Computed values

## substitutional Ru on the Mo site at the (112)[11̄0] symmetric tilt grain boundary of C11b MoSi₂, GB solute coverage = 1.22 atoms nm⁻²
GGA-PBEsol results
remark: not checked against measurements
E_seg at the most stable site vs. the same site type in bulk MoSi₂ (negative if bound): -0.30 eV